Calculated properties

amorphous In-Ga-O with In:Ga = 3:1, O atom (bonded to 2 In and 1 Ga at 1.84 to 2.10 Å), undefected host, quenched structure no. 2 by r2SCAN with semicore states (remark: such values missed their lab check; a learned potential made the glass) → quadrupole coupling C_Q of ¹⁷O 5.27 MHz
inverse perovskite Ba3PbO (Pm-3m), r2SCAN structure by HSE06 (remark: without dispersion, so weakly bound layers or chains may lie too far apart; its Fermi surface is small, so slight doping could change this greatly; it has a gap, or nearly one, in some functional, so may be no metal) → ballistic conductance per area (across the (001) plane) 0.00809 ×10¹⁵ S/m², ballistic conductance per area (across the (110) plane) 0.00765 ×10¹⁵ S/m², ballistic conductance per area (across the (111) plane) 0.00774 ×10¹⁵ S/m²
the reaction Al(C2H5)3I* → Al(C2H5)3* + I* on Al/Sc-terminated Al3Sc(111) by harmonic transition-state theory on r2SCAN+rVV10//rev-vdW-DF2 (remark: the same calculation in rev-vdW-DF2 missed its lab check on barriers) → log10 of the forward rate constant in s⁻¹ (200 °C) 10.9, log10 of the forward rate constant in s⁻¹ (300 °C) 11.1, log10 of the forward rate constant in s⁻¹ (400 °C) 11.2, log10 of the backward rate constant in s⁻¹ (300 °C, per site at unit coverages) 7.5
Al (aluminum) (Fm3̄m), constant hydrostatic P = 4 GPa, tension ∥ [100], other σij relaxed, σ and ε referenced to the state under P alone by PBEsol (remark: past the first instability in r2SCAN) → true tensile stress (at 20% tensile strain) 13.5 GPa, true tensile stress (at 22.5% tensile strain) 14.6 GPa, true tensile stress (at 25% tensile strain) 15.5 GPa, true tensile stress (at 27.5% tensile strain) 16.2 GPa, true tensile stress (at 30% tensile strain) 16.7 GPa, true tensile stress (at 32.5% tensile strain) 17.0 GPa
H-elimination step SiH₂N(C(CH₃)(NCH₃))(CH₃)(ad) → SiHN(C(CH₃)(NCH₃))(CH₃)(ad) + H(ad) on Cu(111) by harmonic transition-state theory on optB88-vdW//rev-vdW-DF2 (remark: the same calculation in rev-vdW-DF2 missed its lab check on barriers) → log10 of the forward rate constant in s⁻¹ (200 °C) 7.2, log10 of the forward rate constant in s⁻¹ (300 °C) 8.3, log10 of the forward rate constant in s⁻¹ (400 °C) 9.1, log10 of the backward rate constant in s⁻¹ (300 °C, per site at unit coverages) 11.0
a-MgSiO₃, reaction Si-O + HF → Si-F + H-O of one molecule with one Si-O bond, typical-bond average, N = 3 by PBE0-D3(BJ) on r2SCAN+rVV10 geometries (remark: barely checked against measurements; a learned potential made the glass; probably about 0.2 eV too low, to judge by coupled cluster on molecules; the search is unsure in glasses with a metal; many such bonds gave no path; at some sites the attacked bond doesn't fully break; at some sites a higher saddle may lie on the way) → transition-state energy (relative to the free gas and the empty glass) 1.48 eV
rutile TiO2 with 2 Lu for Ti and 1 O vacancy in 12 formula units, lowest arrangement found, stress-free, space group Pm by r2SCAN+rVV10 (remark: not checked against measurements; the rutile cell can't hold a distortion that may lower it) → effective coordination number of Ti 5.2, largest displacement of Ti from its ideal site 0.40 Å, largest displacement of O from its ideal site 0.26 Å
freestanding HfO₂ membrane with (001) faces and 6 cation layers, derived from the polar oIII polymorph (Pca2_1), polar axis: c, positive face: 2 F⁻ added per cell, negative face: 2 × (O → F) per cell, cell area: 26 Å², face labels: by as-cut polarization by one-shot HSE06 on r2SCAN+rVV10 orbitals and geometries (remark: not checked against measurements; the film left that phase as it relaxed, and what it became depends on the search) → excess energy per surface area (mean of both faces, relative to the crystal and free HF and H2O at 0 K) -0.257 J/m², energy relative to the bulk monoclinic (P21/c) phase and free HF and H2O at 0 K 1.8 meV per cation
a-InGaZnO₄ (cooling rate 270 K/ps), Ga atom (bonded to 4 O; 3.58 Å from the defect) at an O vacancy holding one H (charge +1; as H on metal; the missing O was bonded to 1 In, 1 Ga and 1 Zn; nearest metals Ga at 2.0 Å, In at 2.1 Å, Zn at 2.7 Å, In at 3.1 Å and Ga at 3.4 Å) by r²SCAN (remark: not checked against measurements; a learned potential made the glass; without the cell's charged background, about 0.2 eV higher per unit of positive charge; with the core hole its sign may differ) → initial-state Ga 1s binding-energy shift (relative to its element's mean in the defect-free film) 0.04 eV, initial-state Ga 1s binding-energy shift (relative to the same atom without the defect) 0.02 eV
the reaction MoHCp(CO)3(g) + 5 H2O(g) → Mo(s) + 8 CO(g) + 8 H2(g) by CCSD(T) with measured sublimation enthalpies → reaction enthalpy at 298 K 6.71 eV
gaseous FeCpMe(CO), name: carbonyl(cyclopentadienyl)(methyl)iron by B2GP-PLYP-D3(BJ)//ωB97X-D3(BJ) (remark: not checked against measurements; spin-contaminated) → vertical ionization energy 7.73 eV, vertical electron affinity 0.18 eV, adiabatic electron affinity 0.59 eV, anion vertical detachment energy 0.55 eV
gas-phase reaction TiCl3(StBu) → TiCl3(SH) + Me2C=CH2 by PBE0-D3(BJ) (remark: not checked against measurements) → reaction enthalpy at 298 K 91.8 kJ/mol, reaction entropy at 298 K and 1 bar 190 J/(mol K)
interstitial oxygen near the interface between amorphous SiO₂ and the underlying amorphous InGaZnO₄, site in a-InGaZnO₄ at 1.1 Å from interface no. 2, bound to 3 In in the +2 state and to 1 Ga plus 2 Zn in the -2 state by HSE06 (remark: one site in one model; the defect moves or rebonds away from this site; this method missed its lab check; includes rebonding) → vertical level above valence band of amorphous InGaZnO4 (charge +1 to 0) 3.13 eV, relaxation energy after the vertical transition (charge +1 to 0) 1.95 eV, mass-weighted displacement ΔQ between the charge states (+1/0) 5.4 amu^½ Å
β-silicon nitride, complex formed by boron at the silicon position and oxygen at the nitrogen position, charge -1, spin 1/2, on the N site with 3 Si at a mean 1.74 Å, about C1 symmetry, nucleus: Si with 4 N at 1.70 to 1.76 Å, 3.1 Å from the atom with the most spin by DD-PBE0 on HSE06 geometries (remark: this charge is never the stable one; the isotropic part lacks core polarization) → isotropic ²⁹Si hyperfine coupling a -132 MHz, axial ²⁹Si hyperfine coupling b (A∥ = a + 2b) -5.67 MHz
amorphous In-Ga oxide (In:Ga = 1:1), O atom (bonded to 4 In at 2.09 to 2.27 Å), defect-free, quenched sample 4 by r²SCAN (remark: such values missed their lab check; a learned potential made the glass) → quadrupole coupling C_Q of ¹⁷O -2.20 MHz, field-gradient asymmetry η 0.87
amorphous HfF₄, reaction Hf(CH3)* + F* + CH4(g) → Hf(CH3)2* + HF(g) at a top Hf atom (originally bonded to 6 F), periodic surface cell, 1.39 nm² in area by r2SCAN+rVV10 (remark: not checked against measurements; one site of one small amorphous model) → reaction energy of the ligand's uptake 2.47 eV